DFT results

Compound, System, Method, Remark, Result
Al_Se defect in a free-standing 2H-MoSe₂ monolayer, -, rev-vdW-DF2, not checked against measurements, formation energy when neutral (from fcc Al and solid Se) 3.29 eV
alpha-quartz silica, "Ir_Si center, charge -3, spin 1, about C1 symmetry, nucleus: O with 1 Si at 1.69 Å and 1 Ir at 1.91 Å, part of the defect, 1.91 Å from the atom with the most spin", r2SCAN on HSE06 geometries, the ground state is unsure, net spin on the atom (in its Voronoi cell) 0.214 electrons
Cl at the Σ13 (431)[-111] STGB in fcc Cu, one segregated atom for every 0.98 nm² of boundary, r2SCAN, not checked against measurements, free-surface segregation energy from a substitutional site in bulk Cu (negative if bound) (solute left where the cleavage finds it) -4.09 eV
amorphous In-Ga-Zn oxide (In:Ga:Zn = 2:2:1), "Zn atom (bonded to 4 O at 1.89 to 2.06 Å), defect-free, quenched sample 5", r2SCAN with semicore states, "such values missed their lab check; a learned potential made the glass; the sign means little, as η is near 1", quadrupole coupling C_Q of ⁶⁷Zn -24.2 MHz
reaction 3/2 Ir(s) + O3(g) → 3/2 IrO2(s), -, r2SCAN+rVV10//rev-vdW-DF2, not checked against measurements, electronic reaction energy -6.27 eV; reaction free energy with each gas at 1 bar (200 °C) -5.12 eV; reaction free energy with each gas at 1 bar (300 °C) -4.90 eV; reaction free energy with each gas at 1 bar (400 °C) -4.68 eV
amorphous InGaZnO4 (cooled at 3 K/ps), "O atom (bonded to 1 In and 2 Ga; 2.52 Å from the defect) at an O vacancy holding two H (charge +2; as one H on metal and a hydroxyl; the missing O was bonded to 2 In and 1 Ga; nearest metals Ga at 1.9 Å, In at 2.0 Å, In at 2.3 Å, Ga at 3.3 Å and Zn at 3.6 Å)", r2SCAN, "not checked against measurements; a learned potential made the glass; without the cell's charged background, about 0.2 eV higher per unit of positive charge; with the core hole its sign may differ", initial-state O 1s binding-energy shift (relative to its element's mean in the defect-free film) -0.41 eV; initial-state O 1s binding-energy shift (relative to the same atom without the defect) 0.04 eV
gaseous CuCl(PH3)⁻, "doublet, anion of: chloro(phosphine)copper", ωB97X-D3(BJ), -, zero-point energy 0.645 eV; lowest harmonic wavenumber 58 cm-1; highest harmonic wavenumber 2495 cm-1
clean Si(100)-p(2×2) with buckled dimers, "N atom (in C3H10NSi; bonded to H and Si, and to Si of the surface) of reacted SiMe3(NHSiMe3) (split into C3H9Si (on Si) and C3H10NSi (on Si)), adsorbate coverage of 0.85 per nm²", HSE06 ΔSCF on r2SCAN+rVV10 geometries, "its lab check passed, but had no case like this; other products may be lower", "core-level N 1s binding energy (from the vacuum level of the adsorbate-free surface, calibrated to one measured line) 402.41 eV"
the gas-phase dissociative ionization e⁻ + MnO3 → MnO2 + O⁺ + 2 e⁻, -, B2GP-PLYP-D3(BJ)//ωB97X-D3(BJ), not checked against measurements; the double hybrid and the other functionals disagree; spin-contaminated, thermochemical threshold energy at 0 K 20.04 eV
a shorted capacitor of wurtzite AlN (0001) between Ru(0001) electrodes, "12 cation planes thick, hcp Ru strained to fit the film, abrupt single-domain model", r2SCAN+rVV10, not checked against measurements, lower principal strain of the electrode to fit the film (positive if tensile) -0.5 %; higher principal strain of the electrode to fit the film (positive if tensile) -0.5 %
Mo(110) surface with a 1/2 ML (2×1) oxygen overlayer in threefold sites, "O atom (bonded to C; O-C 1.14 Å) of intact adsorbed W(CO)6, adsorbate coverage of 0.89 per nm²", r2SCAN+rVV10, "at best metastable, as a reacted form is lower", height above the adsorbate-free surface's top heavy atom 3.8 Å
Pt adatom on a free-standing graphene monolayer with one missing C atom, "adsorption minimum, periodically repeated 71-atom sheet", r2SCAN+rVV10, -, work function (on the atom's side) 3.99 eV